{"compound": "HgZr4N3", "space_group": "R-3m", "method": "DFT (r2SCAN)", "K_0 [GPa]": 188}
{"compound": "Sr3RuO6", "space_group": "No. 14", "method": "DFT (r2SCAN)", "V/N [Å³/atom]": 15}